| compound | symmetry | functional | hole mass (harmonic mean over directions) [m_e] |
|---|---|---|---|
| CdGe2O5 | P-1 | PBEsol | 4.109 |
| SrCa2As2 | P-3m1 | LDA | 0.499 |
| Y3NbO7 | Pnma | LDA | 3.094 |
| Pb3ZnSe3Te | Pm | r²SCAN | 0.661 |